Calculated properties

Si vacancy close to the SiO2/4H-SiC interface, SiO2 covering both polar faces of the 4H-SiC, 1.3 Å into the 4H-SiC from interface 2, the C face, (000-1), of 4H-SiC against SiO2, at a site bonded to 4 C by r²SCAN (remark: one site in one model; shallow levels aren't counted; the defect moves or rebonds away from this site) -> stable charge with the Fermi level at the VBM of 4H-SiC 2 e, stable charge with the Fermi level at the CBM of 4H-SiC -1 e